Calculated properties

4H-silicon carbide (P6_3mc) (initial symmetry P63mc, configuration 2) was studied in DFT-r2SCAN, where its energy relative to the R3m structure equals -0.17 meV/atom. ordered Si0.5Sn0.5 (Pm-3m) was studied in DFT-PBEsol (remark: doubtful: it includes the strain energy of another functional's geometry), where its energy relative to the R3m structure equals 196.9 meV/atom. cubic SrTiO3 (Pm-3m) was studied in MACE-MPA-0 (machine-learned potential), where its energy relative to the R3m structure equals 1.84 meV/atom. 4H-zinc(II) sulfide was studied in Stillinger-Weber (force field), where its energy relative to the R3m structure equals -0.01 meV/atom. indium monoselenide (InSe) (P6_3/mmc) was studied in PET-MAD-S 1.6 (machine-learned potential) (remark: doubtful: it includes the strain energy of another functional's geometry), where its energy relative to the R3m structure equals 195.1 meV/atom. bismuth phosphide (BiP) (F-43m) was studied in MACE-MPA-0 (machine-learned potential), where its energy relative to the R3m structure equals 200.3 meV/atom. rhombohedral KNbO3 (R3m) (started as R3c) was studied in DFT (LDA) (remark: doubtful: it includes the strain energy of another functional's geometry), where its energy relative to the R3m structure equals 0.10 meV/atom. Within DFT (LDA), tin carbide (SnC) (P6_3mc) (initial symmetry P63mc, configuration 1) (remark: doubtful: it includes the strain energy of another functional's geometry) is found to have an energy relative to the R3m structure of -1.64 meV/atom. Within DFT-PBE, tetragonal barium titanium oxide (remark: doubtful: it includes the strain energy of another functional's geometry) is found to have an energy relative to the R3m structure of 2.56 meV/atom. Within WC, bismuth antimonide (BiSb) (F-43m) (remark: doubtful: it includes the strain energy of another functional's geometry) is found to have an energy relative to the R3m structure of 320.2 meV/atom.